Calculated properties

When a (101)-oriented surface of InLaO (P4/nmm) is calculated with DFT-r2SCAN, the work function φ is 2.7 eV. We ran DFT-r2SCAN on a (010)-oriented surface of HfNTi<sub>3</sub> (Pmn2<sub>1</sub>) and found that its work function φ is 3.4 eV. We ran DFT-r2SCAN on the (0001) surface of SrPtSi (P-6m2) and found that its work function φ is 1.9 eV. When a (001)-oriented surface of Er<sub>3</sub>Te<sub>2</sub>Tl (Immm) is calculated with r2SCAN+rVV10, the work function φ is 3.2 eV. When a (01-12)-oriented surface of Al<sub>2</sub>Co<sub>3</sub>Fe (P-3m1) is calculated with r2SCAN+rVV10, the work function φ is 4.9 eV. When a (001)-oriented surface of Ba<sub>5</sub>I<sub>4</sub>Si (I4/m) is calculated with DFT-r2SCAN, the work function φ is 1.7 eV. We ran DFT-r2SCAN on a (100)-oriented surface of B2 HfOs and found that its work function φ is 3.3 eV. We ran DFT-r2SCAN on a (107)-oriented surface of La<sub>3</sub>Mg<sub>4</sub>Si<sub>4</sub> (Immm) and found that its work function φ is 3.5 eV. We ran DFT-r2SCAN on the (0001) surface of 1T-HfTe2 (P-3m1) and found that its work function φ is 4.8 eV. When a (10-1)-oriented surface of Ti<sub>3</sub>W (P2<sub>1</sub>/m) is calculated with DFT-r2SCAN, the work function φ is 3.6 eV. We ran r2SCAN+rVV10 on a (11-3)-oriented surface of B<sub>2</sub>Fe<sub>5</sub> (C2/c) and found that its work function φ is 4.5 eV. We ran r2SCAN+rVV10 on a (10-12)-oriented surface of Bi<sub>3</sub>In<sub>3</sub>Zr<sub>10</sub> (P-62m) and found that its work function φ is 4.1 eV. We ran DFT-r2SCAN on a (100)-oriented surface of Co<sub>4</sub>Ga<sub>3</sub>Ta (I4/mmm) and found that its work function φ is 4.7 eV. We ran DFT-r2SCAN on a (11-3)-oriented surface of La<sub>2</sub>O<sub>6</sub>RhZn (P2<sub>1</sub>/c) and found that its work function φ is 4.9 eV. We ran DFT-r2SCAN on the (210) surface of B2 MnZn (Pm-3m) and found that its work function φ is 4.2 eV. When a (310)-oriented surface of AlHf<sub>2</sub>Tc (Fm-3m) is calculated with DFT-r2SCAN, the work function φ is 3.8 eV. We ran DFT-PBEsol on a (10-10)-oriented surface of β-niobium subnitride and found that its work function φ is 3.4 eV. We ran DFT-r2SCAN on a (11-26)-oriented surface of Co<sub>9</sub>Sc<sub>2</sub>Zr (R-3m) and found that its work function φ is 4.1 eV. When a (10-10)-oriented surface of Al<sub>3</sub>Ir (P6<sub>3</sub>/mmc) is calculated with DFT-r2SCAN, the work function φ is 3.7 eV. When a (121)-oriented surface of Ba<sub>2</sub>Ge<sub>5</sub>Pt<sub>3</sub> (Ibam) is calculated with DFT-r2SCAN, the work function φ is 2.4 eV. When a (0001)-oriented surface of Li<sub>2</sub>Pt<sub>2</sub>Sn (P-3m1) is calculated with r2SCAN+rVV10, the work function φ is 2.6 eV. We ran r2SCAN+rVV10 on a (20-1)-oriented surface of Cu<sub>2</sub>Te<sub>3</sub> (C2/m) and found that its work function φ is 4.8 eV. When a (010)-oriented surface of S<sub>2</sub>Sc<sub>3</sub>Se (Immm) is calculated with DFT-PBEsol, the work function φ is 3.0 eV. When a (221)-oriented surface of AuMg<sub>6</sub> (Cmcm) is calculated with DFT-r2SCAN, the work function φ is 3.7 eV.